Simulation summary

Calculations on a two-dimensional crystal of Sn3GeS4Se4 in Pm (1 layer thick) with HSE06+D3 yield an ionization energy of 6.47 eV.
With TM, we obtain for a neutral Nb vacancy (site 4 of 5) in SnNb14Ta in P4/mmm (32-atom cell, μi = μi(pure element)) (remark: doubtful: it includes the strain energy of another functional's geometry) a formation energy of 2.70 eV.
Calculations on BiSb3O2S4 in Cm with r²SCAN (remark: doubtful) yield a mh* (harmonic average over directions) of 1.023 m₀.
With GGA-PBEsol, we obtain for the Mo2W4C3(010) surface in Cm (9.0 Å slab) an electronic DOS in a window of about ±0.2 eV centered on the Fermi energy of 0.806 states/eV per atom.
Calculations on Ni substituting for Pt in PtZn7 in Fm-3m (1 in 4) with optB88-vdW (remark: doubtful: it includes the strain energy of another functional's geometry) yield an energy of substitution of 0.72 eV.
With rVV10, we obtain for a Bi dopant on a Te site in Ga3InTeSe3 in P3m1 (1 of 4 replaced) (remark: doubtful: the moment doesn't fit the electron count, so bands are partly filled on this k-mesh) a net spin magnetisation per cell of 0.550 Bohr magnetons and a highest spin moment of any atom of 0.096 Bohr magnetons.
Calculations on BiZnTi in I4/mmm with GGA-PBEsol yield an E_form of -0.20 eV/atom.
Calculations on the Tl2BeGeTe4(001) surface in I-42m (16.4 Å slab) with GGA-PBEsol yield an ionization energy of 4.71 eV.
With r2SCAN+SOC, we obtain for a neutral In vacancy in InNbMg2 in P4/mmm (32-atom simulation cell) an electronic DOS in a window of about ±0.4 eV centered on the Fermi energy of 0.442 states/eV per atom.
Calculations on the NiScGe(010) surface in Pnma (4.0 Å slab) with HSE (remark: doubtful: this k-mesh is coarse for a metal) yield an electron affinity of 3.88 eV.
Calculations on the Fe4RuTi5(110) surface in P4/mmm (6.3 Å slab) with MACE-MPA-0 (machine-learned potential) yield a specific surface energy of 2.35 J m-2.
Calculations on AlRuBa2O6 in Fm-3m with r²SCAN (remark: not the ground state) yield a length of lattice vector a of 7.898 Å.
Calculations on Se substituting for Te in Cu2NiZnTe4 in I-42m (1 in 16) with HSE yield an electronic DOS in a window of about ±0.4 eV centered on the Fermi energy of 0.475 states/eV per atom.
Calculations on a neutral Nb-on-Mo antisite (site 4 of 4) in Mo15Nb in Pm-3m (in the niobium-rich limit, using a cell of 32 atoms) with HSE (remark: doubtful: it includes the strain energy of another functional's geometry) yield a formation energy of -0.47 eV.
With r²SCAN, we obtain for AgFe5Ge2 in Pn-3m (distant pair) (remark: doubtful) an energy of the pair relative to the two isolated defects of 0.818 eV.
With r²SCAN, we obtain for Au3HgPt4Zr in Fmm2 a mean Hg–neighbor distance (12 nearest neighbors) of 2.903 Å.
Calculations on FeMn2As in F-43m with GGA-PBEsol yield a Debye temperature from elastic wave velocities of 469.8 K.
With r²SCAN, we obtain for a neutral Rh vacancy (next to 2 Al and 10 Rh) in AlRh7 in Fm-3m (32-atom simulation cell) an electronic DOS in a window of about ±0.4 eV centered on the Fermi energy of 0.981 states/eV per atom.
Calculations on a Sr dopant on a Nb site (6-fold site) in Nb3Si2 in P4/mbm (1 of 18 replaced) with r²SCAN yield an electronic DOS in a window of about ±0.4 eV centered on the Fermi energy of 0.489 states/eV per atom.
Calculations on a neutral Zr vacancy in Cu4AuZr in F-43m (24-atom simulation cell) with r2SCAN+SOC yield an electronic DOS in a window of about ±0.4 eV centered on the Fermi energy of 0.443 states/eV per atom.
Calculations on a Cd dopant on a Si site in Hf2Si in I4/mcm (Cd doping level: 12.5%) with r²SCAN yield an electronic DOS in a window of about ±0.4 eV centered on the Fermi energy of 0.529 states/eV per atom.
With r²SCAN, we obtain for neutral interstitial C in Fe4TaSc in F-43m (24-atom cell, μi = μi(pure element)) a formation energy of 1.04 eV.
Calculations on a neutral P vacancy (site 3 of 4) in CdAl4P4Se in R3m (40-atom cell, from the pure elements) with GGA-PBEsol yield a formation energy of 3.99 eV.
Calculations on In3AuSr3Ge2 in P-62m with vdW-DF3-opt2 yield an electronic DOS in a window of about ±0.2 eV centered on the Fermi energy of 0.242 states/eV per atom.
With GGA-PBEsol, we obtain for a Sn dopant on a vanadium site (site 2 of 3) in GaMn6V5 in C2/m (1 of 10 replaced) (remark: doubtful: it relaxed to a cell whose proportions differ from the given one's by over 8%) an energy of substitution of 1.47 eV.
Calculations on BiCaSbO4 in Cm with mBEEF yield an E_form of -1.89 eV/atom.
With OFR2, we obtain for an O dopant on a N site (site 5 of 5) in NbZr3HfN5 in Cm (1 of 15 replaced) an electronic DOS in a window of about ±0.4 eV centered on the Fermi energy of 0.331 states/eV per atom.
With HSE06+D3(BJ), we obtain for a two-dimensional crystal of AlInSe3 in R3m (1 layer thick) an electron effective mass of 0.18 m₀.
With PET-OMAD-S (machine-learned potential), we obtain for a neutral Se vacancy (site 1 of 3) in Sc5GeSe5 in P-1 (33-atom cell, μi = μi(pure element)) a formation energy of 3.55 eV.
With r²SCAN, we obtain for a neutral Se-on-S antisite (site 2 of 2) in a sheet of In8TeS2Se5 (32-atom simulation cell) a geometric thickness (center to center of the outermost atoms) of 5.642 Å, an average nearest-neighbor outward relaxation at the defect site of 0.026 Å and a largest atomic shift in the host crystal of 0.045 Å.
Calculations on the Zn3MgSe3Te(11-20) surface in P3m1 (6.2 Å slab) with r²SCAN yield an ionization energy of 5.88 eV.
With GGA-PBEsol, we obtain for a neutral B interstitial in Mo4MnB2Si in Fmmm (32-atom cell) (remark: not the ground state) a largest atomic shift in the host crystal of 0.354 Å.